Computed values

Formula  Space group  Functional  Result
monoclinic K3RbTe6Th2  C2/m, no. 12  r²SCAN+rVV10  E_above_hull 42 meV/atom; cohesive energy (E_coh) 4.04 eV atom⁻¹; density 5.02 g/cm^3; formation energy E_f calculated with spin–orbit coupling (SOC) -1.422 eV atom⁻¹
YGa  Pm-3m  r²SCAN  4d-projected local density of states at the Fermi level per eV per yttrium atom 0.45; 4s-projected local density of states at the Fermi level per eV per gallium atom 0.057; 4p-projected local density of states at the Fermi level per eV per gallium atom 0.21
Sr2MnCrN4  Pmmn  HSE06  calculated direct gap Eg^dir 1.67 eV
tetragonal AsPd8Sc2  P4/mmm, no. 123  r²SCAN  arsenic 4p occupation number per atom 3.5; centre of gravity of the occupied As 4p states with respect to the Fermi energy -5.05 eV
tetragonal Ir4MnW3  I4/mmm, no. 139  r²SCAN  volume 15 A^3/atom
cubic BRh6Th2  Fm-3m, no. 225  r²SCAN  electric field gradient Vzz at Th 0.00 ×10²¹ V/m²; electric field gradient Vzz at Rh -5.98 ×10²¹ V/m²; (Vxx − Vyy)/Vzz at the Rh site 0.00; electric field gradient Vzz at B 0.00 ×10²¹ V/m²
Ba2ZnGa3  Cm  r²SCAN  modulus of rigidity (G) 20.9 GPa; Young's modulus 52.0 GPa; Poisson's ratio σ 0.24; density 5.89 g/cm^3; bulk modulus 30.9 GPa; universal anisotropic index 2.5
monoclinic BaO12Sn4Sr3  Pm, no. 6  r²SCAN  pressure derivative of the band gap 69.9 meV/GPa; calculated change in band gap per unit volumetric strain -11.2 eV; bulk modulus 160 GPa